Computed values

[rev-vdW-DF2] reaction Mo(PhMe)2* + O* → Mo(cyclo[C(CH2)CHCHCHCHCH])(PhMe)* + OH* on Mo(110): C–H distance in the transition state, breaking bond = 1.45 Å, r(H···O) of the newly forming bond in the transition structure = 1.20 Å, magnitude of the imaginary frequency at the transition state in the rigid-slab approximation = 1223 cm⁻¹, net Bader charge of the adsorbate at the transition state = -1.59 e, ZPVE correction to the forward barrier height = -0.12 eV
[rev-vdW-DF2] CH3CH2CH2CH2(ads) → CH3CH2CHCH2(ads) + H(ads) on the Ru(10-11) surface: C–H distance in the transition state, breaking bond = 1.51 Å, magnitude of the imaginary frequency at the transition state in the rigid-slab approximation = 864 cm⁻¹, net Bader charge of the adsorbate at the transition state = -0.27 e, ZPVE correction to the forward barrier height = -0.10 eV